| Compound | Space group | Theory | Remark | Electron effective mass [m_e] |
|---|---|---|---|---|
| Pt$_3$SeS$_5$ | Cm | rev-vdW-DF2 | doubtful | 0.27 |